Computed values

Calculations on A15 V$_{3}$Ge [Pm-3n] with TM yield a ΔE$_{f}$ of -0.44 eV per atom. Measurements on it find a formation enthalpy of -141.2 kJ/mol (cubic, 298 K).

With PBEsol, we obtain for Cd$_{2}$GeO$_{4}$ (cadmium orthogermanate) [I-42d] a ΔE$_{f}$ of -1.38 eV per atom.

Calculations on CeVO4 [I41/a] with HSE06 (remark: doubtful: it includes the strain energy of another functional's geometry) yield a ΔE$_{f}$ of -3.19 eV per atom.

Calculations on Ga$_{4}$Al$_{3}$P$_{6}$As [R3m] with MACE-MPA-0 (machine-learned potential) yield a ΔE$_{f}$ of -0.50 eV per atom.

Calculations on NiZn$_{2}$K$_{3}$Na$_{3}$O$_{6}$ [P31m] with r²SCAN yield a ΔE$_{f}$ of -1.05 eV per atom.

With PET-OMat-S (machine-learned potential), we obtain for Sn$_{2}$Fe$_{3}$Nb$_{2}$ [R3m] a ΔE$_{f}$ of -0.10 eV per atom.

With MACE-MPA-0 (machine-learned potential), we obtain for RhAuGeS$_{4}$ [Imma] a ΔE$_{f}$ of -0.27 eV per atom.

With LDA, we obtain for Zn$_{2}$CdSe$_{3}$ [P3m1] (remark: doubtful: it includes the strain energy of another functional's geometry) a ΔE$_{f}$ of -0.60 eV per atom.

With rVV10, we obtain for Ga$_{2}$AuRhLa [P4/nmm] a ΔE$_{f}$ of -0.69 eV per atom.

With PBEsol, we obtain for PbSnRh$_{6}$ [Cm] a ΔE$_{f}$ of -0.10 eV per atom.

With PBEsol, we obtain for GaNi$_{9}$Ge$_{2}$ [I4/mmm] (ordered I4/mmm structure with 56% unlike-atom pairs) a ΔE$_{f}$ of -0.34 eV per atom.

Calculations on Ba3TaSe6 [C2/m] with PBEsol yield a ΔE$_{f}$ of -1.35 eV per atom.

Calculations on HfSn3S4Te4 [C2] with r²SCAN (remark: doubtful: it includes the strain energy of another functional's geometry) yield a ΔE$_{f}$ of -0.54 eV per atom.

Calculations on BaIr2In9 [P6/mmm] with HSE06 (remark: doubtful: it includes the strain energy of another functional's geometry) yield a ΔE$_{f}$ of -0.41 eV per atom.

With PBEsol, we obtain for Al$_{5}$Mn$_{2}$Hf [I4/mmm] a ΔE$_{f}$ of -0.35 eV per atom.

Calculations on PdCoNiSi6 [Imm2] with PBEsol yield a ΔE$_{f}$ of -0.46 eV per atom.